crystal & space group & theory & result \\
\hline
hexagonal Ge$_{3}$Rh$_{6}$SiSr & P$\bar{6}$m2 & r2SCAN & N_4d(E$_{F}$) of Sr in states/(eV·Sr atom) 0.20; N_4d(E$_{F}$) of Rh in states/(eV·Rh atom) 0.54; N_4s(E$_{F}$) of Ge in states/(eV·Ge atom) 0.039; N_4p(E$_{F}$) of Ge in states/(eV·Ge atom) 0.15; N_3p(E$_{F}$) of Si in states/(eV·Si atom) 0.11 \\
monoclinic CrNb$_{2}$Se$_{4}$ & C2/m & r2SCAN & average interband dielectric loss factor ε″ over the 800–2500 nm band 14 \\
tetragonal Al$_{4}$MnNi$_{3}$ & P4/mmm & r2SCAN & abs. cross section per particle volume (small sphere in water, 400–700 nm) 20 μm²/μm³; abs. cross section per particle volume (small sphere in water, 700–1350 nm) 7.1 μm²/μm³ \\
Zr2MnRu5B2 & P4/mbm & r2SCAN & plasma frequency 2.75 eV; root-mean-square Fermi velocity 2.73 ×10⁵ m/s; ρ$_{0}$ × λ 20.5 ×10⁻¹⁶ Ω m²; ω$_{p}$,min 2.68 eV; ħω_p (max) 2.78 eV; electrical resistivity times electron mean free path (ρ·λ) for transport along the best axis 18.7 ×10⁻¹⁶ Ω m² \\